- Nb5W3 (P4/mmm): DFT-r2SCAN density of states within about 0.2 eV of the Fermi level 0.852 states/eV per atom
- hexagonal ordered SrZnGe₀.₅Sn₀.₅ (P-6m2): DFT-r2SCAN density of states within about 0.2 eV of the Fermi level 0.231 states/eV per atom